According to WC, Au2Al2SeS3 (Cm) (on the lattice of Au2Ga2SeS3) has a calculated energy gap of 2.05 eV. According to DD-PBE0, HfSn2SSe5 (P3m1) has a calculated energy gap of 1.24 eV. According to HSE06 hybrid DFT, rhombohedral Br6KSr2Tl (R3, No. 146) has a calculated energy gap of 5.15 eV. At the r2SCAN meta-GGA level, rhombohedral CuF6Mo (R-3, No. 148) shows a calculated energy gap of 0.00 eV.